Simulation summary

crystal  space group  functional  remark  mixing energy relative to Nb3HfO8 and Ta3HfO8 in the Pmmm structure [meV per atom]
TaNb2HfO8  Pmmm  PBEsol  doubtful: the cell and its end members may not have kept one structure  -1.972